glassy InGaZnO$_{4}$, O atom (bonded to 1 In and 2 Ga at 1.83 to 2.13 Å), sample 7, generated by quenching, no defect introduced
functional: r²SCAN
remark: such values missed their lab check; a learned potential made the glass
quadrupole coupling C_Q of ¹⁷O: 5.18 MHz
field-gradient asymmetry η: 0.52